{"compound": "β-Si₃N₄", "system": "Au interstitial, charge -1, atom: Au with 5 Si at 2.61 to 3.09 Å and 9 N at 2.65 to 2.92 Å, part of the defect", "method": "PBEsol ΔSCF on r²SCAN geometries", "remark": "such values missed their lab check, which had only other elements; the frozen core may make Au's shifts too large", "core-level Au 4f binding-energy shift (relative to Au on Si's site at charge -3) [eV]": 0.69}
{"compound": "diamond cubic Si", "space_group": "Fd3̄m", "system": "Au–O complex (Au_Si–Oᵢ), charge -1, atom: Au with 4 Si at 2.36 to 2.39 Å and 1 O at 2.89 Å, part of the defect", "method": "HSE06 ΔSCF on r²SCAN geometries", "remark": "such values missed their lab check, which had only other elements; the reference defect: the ground state's spin is unsure; one k-point can split like atoms by about 0.3 eV; the frozen core may make Au's shifts too large", "core-level Au 4f binding-energy shift (relative to Au on Si's site at charge -1) [eV]": 0.09}